Simulation summary

Q: What does HSE06 on r²SCAN geometries give for an O atom (bonded to 1 In and 2 Ga; 3.82 Å from the defect) at interstitial H (charge +1; as a hydroxyl; nearest metals Ga at 2.5 Å, In at 2.6 Å, Ga at 2.6 Å, In at 2.6 Å and Ga at 2.7 Å) in amorphous ternary oxide containing indium and gallium in a mole ratio of 1 to 5 (remark: such values missed their lab check; a learned potential made the glass)?
A: The ¹⁷O quadrupole coupling constant (C_Q) is 6.23 MHz.

Q: What does GGA-PBEsol give for a supported Zn_4 cluster on a single layer of MoS2 (before reaction with the surface) (remark: the same calculation in r2SCAN+rVV10 missed its lab check)?
A: The total energy difference, heaped or upright configuration minus flat-lying configuration is -0.11 eV.

Q: What does optB86b-vdW on r²SCAN geometries give for In migration by the vacancy mechanism in Ti3SiC2 (P63/mmc) (on Si's site, paired with a vacancy of Si) (remark: the same calculation in r2SCAN missed its lab check; diffusion in real samples may be far faster)?
A: The E_a for diffusion, equilibrium c_v, vs. bulk Si is 3.22 eV.

Q: What does optB88-vdW//rev-vdW-DF2 give for the reaction Ni(CO)4* → Ni(CO)3* + CO* on Ni-terminated δ-Ni2Si(100) (axes b < a < c) precovered with 5.7 CH3 per nm² (cell cross-section 1.05 nm^2) (remark: the same calculation in rev-vdW-DF2 missed its lab check on clean surfaces' barriers; the layer rearranges into a higher form than its reference, and a lower one may exist; the saddle is mainly another motion than the bond's breaking)?
A: The transition-state level on the energy profile, with the gas-phase reactant as zero is -1.21 eV.

Task: estimate the r²SCAN+rVV10 result for a free-standing (100) film of 6 cation layers cut from polar orthorhombic (Pca21) HfO2 (polar axis c, with 2 NH3 taken up on each face per 25 Å² cell) (remark: not checked against measurements; it may have no barrier to the lower form; only metastable).
Answer: surface stress along the 5.01 Å cell edge (tensile positive) 0.02 N/m, tension-positive surface stress at right angles to the cell's 5.01 Å side -1.76 N/m and surface shear stress magnitude along the 5.01 Å cell vector 2.29 N/m

Q: What does RPBE give for Au (Fm-3m) (in tension along [100], other stresses relaxed) (remark: past the first instability in r2SCAN)?
A: The true stress σ at a tensile strain of 7.5% is 3.10 GPa.

Task: estimate the r²SCAN+rVV10 result for a free-standing (001) slab of monoclinic (P21/c) Hf0.5Zr0.5O2 with 6 cation layers (Hf and Zr on alternating planes, each surface covered with 3 H2O per 27 Å² cell) (remark: not checked against measurements; some molecules are loosely bound and turn easily; sensitive to the arrangement of H).
Answer: mean bond length of oxygen with 2 cation neighbours on the face of higher vacuum level E_vac 2.03 Å and ⟨q_Bader⟩ of O bound to 2 cations at the higher-E_vac surface -1.28 e

Task: estimate the optB88-vdW//rev-vdW-DF2 result for the surface step Ru(acac)2(CO)2* → Ru(CH3C(O)CHC(CH2)O)(acac)(CO)2* + H* on a slab of Ru(10-15) carrying 5.9 preadsorbed O atoms per nm² (1.69 nm² cell, acac: acetylacetonate) (remark: the same calculation in rev-vdW-DF2 missed its lab check on clean surfaces' barriers; the layer rearranges into a higher form than its reference, and a lower one may exist; the search may have missed a lower arrangement of the layer).
Answer: forward activation barrier from the adsorbed reactant 1.09 eV and transition-state level on the energy profile, with the gas-phase reactant as zero -1.06 eV

Q: What does TASK give for V_O near the amorphous-Al2O3/SnO(001) interface (depth 7.6 Å in SnO from interface 2, 4 Sn nearest neighbours) (remark: one site in one model; one charge is only metastable; the same calculation in HSE06 missed its lab check)?
A: The thermodynamic charge-state transition energy (+1/0) from the valence band top of SnO is -0.16 eV.

Q: What does rev-vdW-DF2 give for an ordered monolayer of the phosphonic acid C12H24F3O3P (R-PO(OH)2 → RPO3H* + H*, R = 12,12,12-trifluorododecyl, H* on a surface anion) on adsorbate-free anatase TiO2(101) (areal density 3.45 nm⁻², 2-molecule supercell) (remark: this kind of calculation missed its lab check; such changes were mostly too negative)?
A: The work function change upon coating (vacuum level shift, no band bending) is -0.02 eV.

Task: estimate the HSE06-D3(BJ)//r²SCAN+rVV10 result for a neutral N atom on Si's site in bromine-covered silicon (001) 2×1 surface (periodic surface cell, 2.36 nm²) (remark: r2SCAN+rVV10 missed its lab check; includes a rearrangement of the surface).
Answer: third-layer segregation energy between the dimer rows, referenced to the ninth layer, negative if favourable 0.24 eV, E_seg(9→3), site below a dimer row, negative = favourable -0.45 eV, E_seg, 9th → 4th layer, between dimer rows (negative if favorable) 0.22 eV, segregation energy from layer 9 to layer 4 (beneath a dimer row), negative if favorable -0.31 eV and E_seg, 9th → 6th layer (negative if favorable) 0.01 eV

Task: estimate the HSE result for interstitial O near the interface of Hf0.5Zr0.5O2/SiO2 on Si(001) (6.5 Å into the Si from interface 1, the upper (001) face of Si against SiO2, bonded to 2 Si at charge 0) (remark: one site in one model).
Answer: total spin magnetic moment (q = 0) 0.00 μ_B, shortest bond distance from the O atom, to a neighbouring Si, charge state 0 1.610 Å and IAO charge of the O atom, charge state 0 -0.92 e

Task: estimate the HSE result for substitutional vanadium on the Sn site in rutile tin dioxide (P4_2/mnm, No. 136) (net magnetization 1 μB (q = 0), 2 μB (q = -1)) (remark: such values missed their lab check).
Answer: E_rel (q = 0, from the q = -1 geometry) 0.87 eV, dimensionless Huang–Rhys coupling constant S for the defect relaxing in charge state 0 from its charge -1 geometry 12, ħω_eff, charge state q = 0, along the 0/-1 configuration coordinate 69 meV, E_rel (q = -1, from the q = 0 geometry) 0.87 eV, dimensionless Huang–Rhys coupling constant S for the defect relaxing in charge state -1 from its charge 0 geometry 12 and ħω_eff, charge state q = -1, along the 0/-1 configuration coordinate 67 meV

Task: estimate the HSE result for ZrO2:(Ba,W) in the polar Pca2₁ phase, on 3.12% and 3.12% of cation sites respectively (zero external stress, one Zr30BaWO64 SQS supercell, one domain, index 1 for the long axis and 3 for the polar axis, pointing along P relative to fluorite) (remark: not checked against measurements).
Answer: elastic constant C11 217 GPa, elastic constant C22 352 GPa, elastic constant C33 344 GPa, elastic constant C23 121 GPa, elastic constant C13 52 GPa and elastic constant C12 89 GPa

Task: estimate the PBEsol on rescaled r²SCAN geometries result for a free-standing 0.43 nm diameter [110] nanowire of HfN (Fm-3m) (4 atoms per repeat, as Hf2N2, in a competing nonmagnetic state).
Answer: relative energy per cell of 4 atoms (reference spin state: largest moment 0.33 μB, sum of moments 0 μB) 0.18 eV

Task: estimate the PBEsol ΔSCF on r²SCAN+rVV10 geometries result for a surface O atom (bonded to 2 Ga, and to Ga of the adsorbate; 1.7 Å below the adsorbate-free surface's top heavy atom) beside the adsorbed product of the step O-GaEt2* + O3 → O-GaEt(CH2CH2-OOOH)* (earlier: GaEt3 binds at O-H and loses Et as C2H6) on OH-terminated β-Ga2O3(010) with 5.8 terminal and 5.8 bridging hydroxyls per nm² (surface coverage 0.73 nm⁻²) (remark: its lab check passed, but had no case like this; the product may have lower forms).
Answer: binding energy E_b of the oxygen 1s level with respect to the vacuum level of the surface without adsorbates (calibrated to one measured line) 535.90 eV and O 1s chemical shift referenced to the substrate's own O 1s line 0.13 eV

Q: What does ωB97M-V/SMD//B3LYP-D4 give for the fifth intermediate in the aqueous cleavage of the Si-N bond of Si(NHSiH3)(NH2)2-NH2 (a cluster model of silicon nitride) by two HF (3 further explicit waters, etchant at 1 mol/L, its parts already together, associative path; at this point: adduct)?
A: The Wiberg bond index of the Si–N bond to the leaving group is 0.43, the IAO atomic charge at the Si centre is 1.75 e and the leaving N atom charge (IAO) is -0.74 e.

Task: estimate the LAK on r²SCAN geometries result for an In atom (bonded to 5 O; 3.55 Å from the defect) at an O vacancy holding one H (charge +1; as H on metal; the missing O was bonded to 2 In and 2 Zn; nearest metals Zn at 1.8 Å, In at 2.2 Å, In at 2.2 Å, Zn at 2.9 Å and Zn at 3.5 Å) in amorphous In-Ga-Zn oxide (In:Ga:Zn = 5:1:3) (remark: such values missed their lab check, which had only other elements; a learned potential made the glass).
Answer: C_Q (e²qQ/h) of ¹¹⁵In -157 MHz

Q: What does r²SCAN give for an In atom (bonded to 5 O at 2.07 to 2.20 Å) in amorphous mixed oxide of indium, gallium and zinc in the atomic proportions 1:1:2 (melt-quench model no. 8, without defects) (remark: such values missed their lab check, which had only other elements; a learned potential made the glass)?
A: The C_Q (e²qQ/h) of ¹¹⁵In is 233 MHz and the asymmetry η_Q of the quadrupole coupling tensor is 0.30.

Task: estimate the HSE06 on r²SCAN geometries result for an In atom (bonded to 6 O at 2.13 to 2.25 Å) in amorphous mixed oxide of indium, gallium and zinc in the atomic proportions 2:1:3 (melt-quench model no. 3, without defects) (remark: such values missed their lab check, which had only other elements; a learned potential made the glass).
Answer: C_Q (e²qQ/h) of ¹¹⁵In 161 MHz

Task: estimate the PBEsol ΔSCF on r²SCAN+rVV10 geometries result for a Cl atom (in Cl3Hf; bonded to Hf) of reacted HfCl4 (split into Cl3Hf (on O and Y) and Cl (on Y)) on clean Y2O3(111) (bixbyite, space group Ia-3) (surface coverage 0.52 nm⁻²) (remark: not checked against measurements; other products may be lower).
Answer: Cl 2p3/2 XPS chemical shift referenced to the Cl atom bonded to Hf in the free HfCl4 molecule -3.49 eV

Task: estimate the LAK on r²SCAN geometries result for a Ga atom (bonded to 6 O; to 5 O without the defect; 2.61 Å from the defect) at interstitial H (charge -1; as a hydroxyl; nearest metals Zn at 2.2 Å, Ga at 2.6 Å, Ga at 2.7 Å, Ga at 2.8 Å and Ga at 2.9 Å) in amorphous ternary oxide containing gallium and zinc in a mole ratio of 5 to 1 (remark: such values missed their lab check; a learned potential made the glass; metals trap two of the electrons; includes a lasting rearrangement of the glass).
Answer: ⁷¹Ga QCC (C_Q) -23.4 MHz

Q: What does TASK on r²SCAN geometries give for AlN:Y (P63mc, [Y] = 1.3×10²¹ cm⁻³, 2.78% of Al sites) (neutral dopants in a periodic supercell, undoped r2SCAN lattice parameters, without SOC) (remark: not checked against measurements)?
A: The number of free carriers per dopant atom in the host bands is 0.00.

Q: What does PBEsol on HSE06 geometries give for the complex formed by substitutional F on the N site and substitutional Li on the Ga site (F_N–Li_Ga) in wurtzite gallium nitride (P6_3mc, No. 186) (charge +1, spin 1/2, about Cs symmetry, nucleus: Ga with 4 N at 1.92 to 1.96 Å, 1.95 Å from the atom with the most spin, mean of 2 alike) (remark: the isotropic part lacks core polarization)?
A: The ⁶⁹Ga isotropic hyperfine coupling is -63.9 MHz and the b(⁶⁹Ga) (axial hf term, A∥ = a + 2b) is 2.02 MHz.